First-principles data

According to GGA-PBEsol, GaNiO3 (space group R-3) (remark: not the ground state) has a crystallographic density Dx of 6.267 g/cc, an average nearest-neighbor distance of 1.924 Å, a length of lattice vector a of 4.947 Å, a c-axis lattice parameter of 13.23 Å and a Ni-site bond length averaged over the 6 nearest neighbours of 1.945 Å. At the GGA-PBEsol level, MgMnSc4Se8 (space group F-43m) shows a crystallographic density Dx of 4.415 g/cc, an average nearest-neighbor distance of 2.559 Å, a length of lattice vector a of 11.03 Å and a Mn-site bond length averaged over the 4 nearest neighbours of 2.488 Å. According to GGA-PBEsol, Al5PtNi (space group R3m, no. 160) has a crystallographic density Dx of 6.279 g/cc, an average nearest-neighbor distance of 2.610 Å, a length of lattice vector a of 2.839 Å, a c-axis lattice parameter of 44.17 Å and a Pt-site bond length averaged over the 12 nearest neighbours of 2.733 Å. According to GGA-PBEsol, Al4RhNi2Co (space group Pmmm, no. 47) has a crystallographic density Dx of 6.647 g/cc, an average nearest-neighbor distance of 2.484 Å, a length of lattice vector a of 2.892 Å, a cell parameter along the b axis of 5.782 Å, a c-axis lattice parameter of 5.784 Å and a Rh-site bond length averaged over the 8 nearest neighbours of 2.546 Å. According to GGA-PBE, CoCuRu (space group Imm2, no. 44) has a crystallographic density Dx of 10.13 g/cc, an average nearest-neighbor distance of 2.539 Å, a length of lattice vector a of 2.606 Å, a cell parameter along the b axis of 3.586 Å, a c-axis lattice parameter of 7.845 Å and a Cu-site bond length averaged over the 12 nearest neighbours of 2.592 Å. At the r2SCAN meta-GGA level, ZnPbGeSe4 (space group I-4, no. 82) shows a crystallographic density Dx of 5.264 g/cc, an average nearest-neighbor distance of 2.477 Å, a length of lattice vector a of 5.540 Å, a c-axis lattice parameter of 13.59 Å and a Ge-site bond length averaged over the 4 nearest neighbours of 2.378 Å. According to GGA-PBE, V3MnNa2O8 (space group R3, no. 146) (remark: not the ground state) has a crystallographic density Dx of 3.941 g/cc, an average nearest-neighbor distance of 1.977 Å, a length of lattice vector a of 5.846 Å, a c-axis lattice parameter of 16.30 Å and an avg. 1NN shell distance (Na site) of 2.262 Å. According to GGA-PBE, InGa3P4 (space group Pm) has a crystallographic density Dx of 4.190 g/cc, an average nearest-neighbor distance of 2.402 Å, a length of lattice vector a of 6.524 Å, a cell parameter along the b axis of 3.958 Å, a c-axis lattice parameter of 6.873 Å and a ∠(a, c) of the conventional cell of 90.00 °. At the GGA-PBEsol level, SnSiC2 (space group P6_3mc, no. 186) (P3m1 site ordering, fraction of unlike pairs = 50%) shows a crystallographic density Dx of 5.437 g/cc and an average nearest-neighbor distance of 1.955 Å. According to GGA-PBEsol, Hf2TaN3 (space group P-6m2, no. 187) has a crystallographic density Dx of 14.22 g/cc, an average nearest-neighbor distance of 2.239 Å, a length of lattice vector a of 3.008 Å, a c-axis lattice parameter of 8.643 Å and a Hf-site bond length averaged over the 6 nearest neighbours of 2.276 Å. At the GGA-PBE level, rock-salt BAs shows a crystallographic density Dx of 5.794 g/cc, an average nearest-neighbor distance of 2.307 Å, a length of lattice vector a of 4.615 Å and a shortest B–X distance (X any atom) of 2.307 Å. Experiment gives BAs (F-43m) a density of 5.22 g/cm³. According to r2SCAN meta-GGA, ZrHfO4 (space group Cmmm, no. 65) has a crystallographic density Dx of 7.307 g/cc, an average nearest-neighbor distance of 2.085 Å, a length of lattice vector a of 6.842 Å, a cell parameter along the b axis of 6.858 Å, a c-axis lattice parameter of 3.233 Å and a shortest Zr–X distance (X any atom) of 2.102 Å. According to rev-vdW-DF2, SnGeS2 (space group Pmn2_1, no. 31) has a crystallographic density Dx of 4.677 g/cc, an average nearest-neighbor distance of 2.556 Å, a length of lattice vector a of 3.850 Å, a cell parameter along the b axis of 10.89 Å, a c-axis lattice parameter of 4.325 Å and a S-site bond length averaged over the 3 nearest neighbours of 2.575 Å. At the r2SCAN meta-GGA level, AgPO3 (space group R3m) shows a crystallographic density Dx of 4.520 g/cc, an average nearest-neighbor distance of 1.679 Å, a length of lattice vector a of 5.496 Å and a P-site bond length averaged over the 3 nearest neighbours of 1.481 Å. At the DFT-LDA level, Sn4Ge3C (space group P-43m, no. 215) shows a crystallographic density Dx of 6.029 g/cc, an average nearest-neighbor distance of 2.392 Å, a length of lattice vector a of 5.790 Å and an avg. 1NN shell distance (Sn site) of 2.270 Å. According to GGA-PBE, BiScBa2O6 (space group P4/mmm, no. 123) has a crystallographic density Dx of 6.698 g/cc, an average nearest-neighbor distance of 2.272 Å, a length of lattice vector a of 4.265 Å, a c-axis lattice parameter of 8.512 Å and a Ba-site bond length averaged over the 12 nearest neighbours of 3.018 Å. At the GGA-PBE level, ScF3 (space group Fm-3m, no. 225) shows a crystallographic density Dx of 4.421 g/cc, an average nearest-neighbor distance of 2.317 Å, a length of lattice vector a of 5.350 Å and a Sc-site bond length averaged over the 8 nearest neighbours of 2.317 Å. In experiments on ScF3 (rhombohedral), the density is 2.5 g/cm³. At the GGA-PBEsol level, CuNi (space group Cmmm, no. 65) shows a crystallographic density Dx of 9.355 g/cc, an average nearest-neighbor distance of 2.419 Å, a length of lattice vector a of 2.581 Å, a cell parameter along the b axis of 4.092 Å, a c-axis lattice parameter of 4.108 Å and a shortest Ni–X distance (X any atom) of 2.419 Å. According to r2SCAN meta-GGA, PbGe3 (space group P3m1, no. 156) has a crystallographic density Dx of 6.508 g/cc, an average nearest-neighbor distance of 2.538 Å, a length of lattice vector a of 4.220 Å, a c-axis lattice parameter of 7.033 Å and a Pb-site bond length averaged over the 4 nearest neighbours of 2.679 Å. At the GGA-PBEsol level, B4N3Sb (space group P3m1, no. 156) shows a crystallographic density Dx of 4.859 g/cc, an average nearest-neighbor distance of 1.671 Å, a length of lattice vector a of 2.656 Å, a c-axis lattice parameter of 11.58 Å and a Sb-site bond length averaged over the 4 nearest neighbours of 2.592 Å. At the GGA-PBEsol level, Al2BiLa3O9 (space group P4/mmm, no. 123) shows a crystallographic density Dx of 7.100 g/cc, an average nearest-neighbor distance of 2.078 Å, a length of lattice vector a of 4.046 Å, a c-axis lattice parameter of 11.77 Å and a Bi-site bond length averaged over the 6 nearest neighbours of 2.111 Å. At the GGA-PBE level, Cd2MgSeTe2 (space group P3m1) shows a crystallographic density Dx of 4.883 g/cc, an average nearest-neighbor distance of 2.728 Å, a length of lattice vector a of 4.547 Å, a c-axis lattice parameter of 11.08 Å and a Mg-site bond length averaged over the 4 nearest neighbours of 2.745 Å. At the GGA-PBEsol level, PdPtSi (space group F-43m, no. 216) shows a crystallographic density Dx of 10.92 g/cc, an average nearest-neighbor distance of 2.534 Å, a length of lattice vector a of 5.852 Å and a Pd-site bond length averaged over the 8 nearest neighbours of 2.534 Å. At the GGA-PBEsol level, GaAlN2 (space group P2/m) shows a crystallographic density Dx of 5.846 g/cc, an average nearest-neighbor distance of 2.054 Å, a length of lattice vector a of 5.069 Å, a cell parameter along the b axis of 2.925 Å, a c-axis lattice parameter of 7.167 Å and a ∠(a, c) of the conventional cell of 90.01 °. According to GGA-PBEsol, BiLiSe2 (space group R3m, no. 160) has a crystallographic density Dx of 5.259 g/cc, an average nearest-neighbor distance of 2.598 Å, a length of lattice vector a of 4.795 Å, a c-axis lattice parameter of 17.79 Å and a Li-site bond length averaged over the 4 nearest neighbours of 2.730 Å. At the GGA-PBEsol level, B2 TiRu shows a crystallographic density Dx of 8.769 g/cc, an average nearest-neighbor distance of 2.636 Å, a length of lattice vector a of 3.044 Å and a Ti-site bond length averaged over the 8 nearest neighbours of 2.636 Å. Experimentally, it has a = 3.067 Å (B2). According to PBE+D3(BJ), CdSnO2 (space group P4mm, no. 99) has a crystallographic density Dx of 6.484 g/cc, an average nearest-neighbor distance of 2.207 Å, a c-axis lattice parameter of 4.351 Å and a Cd-site bond length averaged over the 4 nearest neighbours of 2.230 Å. At the PBE+D3(BJ) level, BiVS4 (space group P-6m2) (spins alternating (10-10) planes) shows a crystallographic density Dx of 5.589 g/cc and an average nearest-neighbor distance of 2.558 Å. At the GGA-PBE level, 3C-SiC (space group F-43m, no. 216) (+2.25% (110) biaxial strain) shows a crystallographic density Dx of 3.050 g/cc, an average nearest-neighbor distance of 1.909 Å, a shortest center-to-vertex distance in the C coordination polyhedron of 1.909 Å, a largest C–ligand distance in the first coordination shell of 1.934 Å and a lattice strain perpendicular to the (110) planes of -0.550 %. As measured, unstrained SiC (3C, F-43m) has a density of 3.21 g/cm³. According to GGA-PBEsol, PdCo10Fe3 (space group P3m1, no. 156) has a crystallographic density Dx of 9.387 g/cc, an average nearest-neighbor distance of 2.446 Å, a length of lattice vector a of 2.492 Å, a c-axis lattice parameter of 28.39 Å and a Pd-site bond length averaged over the 12 nearest neighbours of 2.566 Å. At the GGA-PBE level, alpha-quartz SiO2 shows a crystallographic density Dx of 2.488 g/cc, an average nearest-neighbor distance of 1.626 Å, a length of lattice vector a of 5.021 Å, a c-axis lattice parameter of 5.510 Å and a shortest Si–X distance (X any atom) of 1.626 Å. Experiment gives SiO2 (P3221) a density of 2.65 g/cm³ (β-quartz (low-temperature, trigonal), 298 K) and a = 4.903, c = 5.393 Å (quartz). According to r²SCAN+D3(BJ), ZrHf3Se8 (space group P2/m, no. 10) has a crystallographic density Dx of 6.911 g/cc and an average nearest-neighbor distance of 2.663 Å.